r²SCAN+rVV10 run on Cu2ICl3 (Pm) finished: first-neighbor distance r(Cu–Cl) = 2.28 Å, first-neighbor distance r(Cu–I) = 2.58 Å
r²SCAN run on Mg6IrAg5 (Immm) finished: first-neighbor distance r(Mg–Ir) = 2.71 Å, first-neighbor distance r(Mg–Ag) = 2.78 Å
r²SCAN run on LaRu4P3 (P4/mmm) finished: first-neighbor distance r(Ru–P) = 2.28 Å, first-neighbor distance r(La–P) = 3.23 Å
r²SCAN+rVV10 run on Cs3GeAsSe5 (P2_1/c) finished: first-neighbor distance r(Ge–Se) = 2.30 Å, first-neighbor distance r(As–Se) = 2.31 Å, first-neighbor distance r(Cs–Se) = 3.55 Å